formula	case	theory	remark	shortest bond from adsorbate C to surface Sr [Å]	shortest bond from adsorbate N to surface Sr [Å]	shortest bond from adsorbate Hf to surface O [Å]	largest change in Hf-N bond length on adsorption [Å]	largest change in C-N bond length on adsorption [Å]	largest change in C-H bond length on adsorption [Å]
Hf(NMe2)4 adsorbed on hydroxylated tetragonal SrTiO3(001), SrO-ended, with 3.3 OH that bridge two Sr and 3.3 lattice OH per nm²	undissociated, 0.83 molecules/nm²	r2SCAN+rVV10	the real surface's reconstruction is left out; the surface is metastable, as it has a lower form; a bond of the surface opens	3.08	2.62	2.09	0.239	0.020	-0.011